First-principles data

Crystal  System  Functional  Remark  Result
amorphous In-Ga oxide (In:Ga = 1:5)  O atom (of a hydroxyl; neighbours Ga at 1.89 Å (which has 4 O), Ga at 2.00 Å (5 O); H at 0.967 Å; 0.97 Å from the defect) at interstitial H (charge +1; as a hydroxyl; nearest metals Ga at 2.5 Å, Ga at 2.5 Å, Ga at 2.7 Å, Ga at 2.8 Å and Ga at 3.1 Å)  r²SCAN with half a core hole  such values missed their lab check; a learned potential made the glass  shift of the onset of the O K-edge absorption (relative to the same atom without the defect) 1.79 eV; shift of the centroid of the O K-edge absorption (relative to the same atom without the defect) 1.16 eV
amorphous Ga-Zn oxide (Ga:Zn = 2:1)  O atom (of a hydroxyl; neighbours Ga at 1.89 Å (which has 4 O), Zn at 2.15 Å (4 O), Zn at 2.15 Å (5 O); H at 0.977 Å; 0.98 Å from the defect) at interstitial H (charge +1; as a hydroxyl; nearest metals Ga at 2.3 Å, Zn at 2.6 Å, Zn at 2.6 Å, Ga at 3.1 Å and Zn at 3.1 Å)  r²SCAN with a full core hole  such values missed their lab check; a learned potential made the glass  shift of the onset of the O K-edge absorption (relative to the same atom without the defect) 1.95 eV; shift of the centroid of the O K-edge absorption (relative to the same atom without the defect) 0.55 eV
amorphous phase of In-Ga-Zn-O with 5:1:3 cation stoichiometry  O atom (of a hydroxyl; neighbours Ga at 1.87 Å (which has 4 O), In at 2.18 Å (5 O); H at 0.990 Å; 0.99 Å from the defect) at interstitial H (charge +1; as a hydroxyl; nearest metals In at 2.5 Å, Ga at 2.5 Å, Zn at 2.9 Å, In at 2.9 Å and In at 3.1 Å)  LAK with a full core hole on r²SCAN geometries  such values missed their lab check; a learned potential made the glass; includes a lasting rearrangement of the glass  shift of the onset of the O K-edge absorption (relative to the same atom without the defect) 2.03 eV; shift of the centroid of the O K-edge absorption (relative to the same atom without the defect) 1.33 eV
amorphous indium-zinc oxide (1:3 In:Zn)  O atom (of those within 4 Å) whose 1s level changes most at an O vacancy (charge +2)  r²SCAN with half a core hole  such values missed their lab check; a learned potential made the glass; some sites include a lasting rearrangement of the glass  shift of the onset of the O K-edge absorption (relative to the same atom without the defect, mean over the 8 sites where it's bonded to 2 In and 2 Zn) -0.18 eV; shift of the onset of the O K-edge absorption (relative to the same atom without the defect, mean over the 14 sites where it's bonded to 1 In and 3 Zn) 0.06 eV; shift of the onset of the O K-edge absorption (relative to the same atom without the defect, mean over the 8 sites where it's bonded to 4 Zn) -0.31 eV; shift of the centroid of the O K-edge absorption (relative to the same atom without the defect, mean over 34 sites) -0.12 eV; shift of the centroid of the O K-edge absorption (relative to the same atom without the defect, lowest of 34 sites) -1.16 eV; shift of the centroid of the O K-edge absorption (relative to the same atom without the defect, highest of 34 sites) 0.52 eV
amorphous indium-gallium oxide (1:2 In:Ga)  O atom (of a hydroxyl; neighbours Ga at 1.89 Å (which has 5 O), In at 2.22 Å (6 O); H at 0.995 Å; 0.99 Å from the defect) at interstitial H (charge +1; as a hydroxyl; nearest metals Ga at 2.4 Å, Ga at 2.5 Å, In at 2.6 Å, In at 2.9 Å and In at 3.1 Å)  LAK with a full core hole on r²SCAN geometries  such values missed their lab check; a learned potential made the glass  shift of the onset of the O K-edge absorption (relative to the same atom without the defect) 1.16 eV; shift of the centroid of the O K-edge absorption (relative to the same atom without the defect) 1.25 eV
amorphous indium-gallium oxide (1:1 In:Ga)  O atom (of a hydroxyl; neighbours Ga at 1.87 Å (which has 4 O), In at 2.16 Å (5 O); H at 0.996 Å; 1.0 Å from the defect) at interstitial H (charge +1; as a hydroxyl; nearest metals Ga at 2.3 Å, Ga at 2.5 Å, In at 2.7 Å, In at 2.8 Å and Ga at 3.3 Å)  LAK with a full core hole on r²SCAN geometries  such values missed their lab check; a learned potential made the glass; includes a lasting rearrangement of the glass  shift of the onset of the O K-edge absorption (relative to the same atom without the defect) 1.70 eV; shift of the centroid of the O K-edge absorption (relative to the same atom without the defect) 1.23 eV
amorphous indium-zinc oxide (1:2 In:Zn)  O atom (of a hydroxyl; neighbours Zn at 2.07 Å (which has 5 O), Zn at 2.13 Å (4 O), In at 2.36 Å (6 O); H at 0.968 Å; 0.97 Å from the defect) at interstitial H (charge +1; as a hydroxyl; nearest metals Zn at 2.5 Å, Zn at 2.5 Å, Zn at 2.7 Å, Zn at 2.7 Å and In at 2.8 Å)  r²SCAN with half a core hole  such values missed their lab check; a learned potential made the glass  shift of the onset of the O K-edge absorption (relative to the same atom without the defect) 2.02 eV; shift of the centroid of the O K-edge absorption (relative to the same atom without the defect) 1.58 eV
amorphous gallium-zinc oxide (1:5 Ga:Zn)  O atom (neighbours Zn at 1.93 Å (which has 4 O), Zn at 1.95 Å (3 O), Ga at 1.96 Å (4 O), Zn at 1.97 Å (4 O); 2.86 Å from the defect) at an O vacancy (charge +2; the missing O was bonded to 4 Zn; nearest metals Zn at 2.4 Å, Zn at 2.5 Å, Zn at 2.5 Å, Zn at 2.7 Å and Zn at 3.6 Å)  r²SCAN with half a core hole  such values missed their lab check; a learned potential made the glass  shift of the onset of the O K-edge absorption (relative to the same atom without the defect) -0.40 eV; shift of the centroid of the O K-edge absorption (relative to the same atom without the defect) -0.05 eV
amorphous In-Ga oxide (In:Ga = 2:1)  O atom (neighbours Ga at 1.91 Å (which has 4 O), Ga at 1.97 Å (5 O), In at 2.23 Å (5 O), In at 2.26 Å (5 O); 2.9 Å from the defect) at an O vacancy (charge +2; the missing O was bonded to 2 In and 1 Ga; nearest metals Ga at 1.8 Å, In at 2.5 Å, In at 2.6 Å, In at 2.9 Å and In at 3.4 Å)  LAK with a full core hole on r²SCAN geometries  such values missed their lab check; a learned potential made the glass; includes a lasting rearrangement of the glass  shift of the onset of the O K-edge absorption (relative to the same atom without the defect) -0.26 eV; shift of the centroid of the O K-edge absorption (relative to the same atom without the defect) 0.18 eV
amorphous gallium-zinc oxide (1:2 Ga:Zn)  O atom (neighbours Ga at 1.86 Å (which has 4 O), Zn at 1.97 Å (4 O), Zn at 2.01 Å (4 O), Zn at 2.34 Å (4 O); 1.54 Å from the defect) at an O vacancy (charge +2; the missing O was bonded to 2 Ga and 2 Zn; nearest metals Zn at 1.6 Å, Zn at 2.1 Å, Ga at 2.4 Å, Ga at 2.9 Å and Zn at 3.1 Å)  LAK with a full core hole on r²SCAN geometries  such values missed their lab check; a learned potential made the glass; includes a lasting rearrangement of the glass  shift of the onset of the O K-edge absorption (relative to the same atom without the defect) 0.67 eV; shift of the centroid of the O K-edge absorption (relative to the same atom without the defect) -0.37 eV
amorphous In-Ga-Zn oxide (In:Ga:Zn = 2:1:3)  hydroxyl's O at interstitial H (charge +1)  LAK with a full core hole on r²SCAN geometries  such values missed their lab check; a learned potential made the glass; some sites include a lasting rearrangement of the glass  shift of the onset of the O K-edge absorption (relative to the same atom without the defect, mean over the 5 sites where it's bonded to 1 In, 1 Ga and 1 Zn) 1.65 eV; shift of the onset of the O K-edge absorption (relative to the same atom without the defect, mean over the 5 sites where it's bonded to 1 In and 2 Zn) 1.92 eV; shift of the onset of the O K-edge absorption (relative to the same atom without the defect, mean over the 5 sites where it's bonded to 3 Zn) 2.10 eV; shift of the centroid of the O K-edge absorption (relative to the same atom without the defect, mean over 29 sites) 0.99 eV; shift of the centroid of the O K-edge absorption (relative to the same atom without the defect, lowest of 29 sites) 0.44 eV; shift of the centroid of the O K-edge absorption (relative to the same atom without the defect, highest of 29 sites) 1.43 eV
amorphous InGaZnO₄ generated with a cooling rate of 270 K/ps  O atom (neighbours Zn at 1.86 Å (which has 3 O), Ga at 1.92 Å (4 O), Zn at 2.14 Å (5 O), In at 2.27 Å (5 O); 3.47 Å from the defect) at an O vacancy (charge +2; the missing O was bonded to 1 In and 2 Zn; nearest metals Zn at 2.6 Å, Zn at 2.7 Å, In at 3.1 Å, Zn at 3.5 Å and Ga at 3.6 Å)  LAK with a full core hole on r²SCAN geometries  such values missed their lab check; a learned potential made the glass; includes a lasting rearrangement of the glass  shift of the onset of the O K-edge absorption (relative to the same atom without the defect) -0.17 eV; shift of the centroid of the O K-edge absorption (relative to the same atom without the defect) 0.07 eV
amorphous In-Ga-Zn oxide (In:Ga:Zn = 1:1:2)  O atom (of a hydroxyl; neighbours Zn at 1.96 Å (which has 4 O), Zn at 2.00 Å (5 O), In at 2.29 Å (6 O); H at 1.020 Å; 1.02 Å from the defect) at interstitial H (charge +1; as a hydroxyl; nearest metals Zn at 2.4 Å, Zn at 2.4 Å, Zn at 2.5 Å, In at 2.7 Å and Zn at 2.8 Å)  r²SCAN with half a core hole  such values missed their lab check; a learned potential made the glass; includes a lasting rearrangement of the glass  shift of the onset of the O K-edge absorption (relative to the same atom without the defect) 1.43 eV; shift of the centroid of the O K-edge absorption (relative to the same atom without the defect) 1.48 eV
amorphous phase of In-Ga-Zn-O with 1:4:1 cation stoichiometry  O atom (neighbours Ga at 1.84 Å (which has 4 O), Ga at 1.86 Å (4 O), Zn at 2.01 Å (4 O); 2.18 Å from the defect) at an O vacancy (charge +2; the missing O was bonded to 2 Ga and 1 Zn; nearest metals Ga at 2.0 Å, Ga at 2.3 Å, Ga at 2.6 Å, Zn at 2.7 Å and In at 3.4 Å)  r²SCAN with half a core hole  such values missed their lab check; a learned potential made the glass; includes a lasting rearrangement of the glass  shift of the onset of the O K-edge absorption (relative to the same atom without the defect) -0.62 eV; shift of the centroid of the O K-edge absorption (relative to the same atom without the defect) -0.28 eV
amorphous-phase In₂O₃  O atom (of a hydroxyl; neighbours In at 2.10 Å (which has 6 O), In at 2.27 Å (6 O), In at 2.48 Å (7 O); H at 0.973 Å; 0.97 Å from the defect) at interstitial H (charge +1; as a hydroxyl; nearest metals In at 2.4 Å, In at 2.4 Å, In at 2.5 Å, In at 2.7 Å and In at 3.5 Å)  r²SCAN with half a core hole  such values missed their lab check; a learned potential made the glass; the structure isn't a minimum in HSE06  shift of the onset of the O K-edge absorption (relative to the same atom without the defect) 2.26 eV; shift of the centroid of the O K-edge absorption (relative to the same atom without the defect) 1.41 eV
amorphous phase of In-Ga-Zn-O with 3:2:1 cation stoichiometry  O atom (of those within 4 Å) whose 1s level changes most at an O vacancy (charge +2)  r²SCAN with a full core hole  such values missed their lab check; a learned potential made the glass; some sites aren't minima in HSE06; some sites include a lasting rearrangement of the glass  shift of the onset of the O K-edge absorption (relative to the same atom without the defect, mean over 36 sites) -0.20 eV; shift of the onset of the O K-edge absorption (relative to the same atom without the defect, lowest of 36 sites) -1.77 eV; shift of the onset of the O K-edge absorption (relative to the same atom without the defect, highest of 36 sites) 0.84 eV; scatter (1σ) of the shift of the onset of the O K-edge absorption (over 36 sites) 0.52 eV; shift of the onset of the O K-edge absorption (relative to the same atom without the defect, mean over the 4 sites where it's bonded to 2 In and 1 Ga) -0.31 eV; shift of the onset of the O K-edge absorption (relative to the same atom without the defect, mean over the 5 sites where it's bonded to 2 In, 1 Ga and 1 Zn) 0.01 eV